{"compound": "Ga2BaB2O7", "space_group": "Cmcm, No. 63", "system": "free holes", "method": "HSE06 + SOC", "thermopower at room temperature for a doping level of 1e+18 cm⁻³ [uV/K]": 737, "thermopower at room temperature for a doping level of 1e+19 cm⁻³ [uV/K]": 539, "thermopower at room temperature for a doping level of 1e+20 cm⁻³ [uV/K]": 341, "thermopower at room temperature for a doping level of 1e+21 cm⁻³ [uV/K]": 145}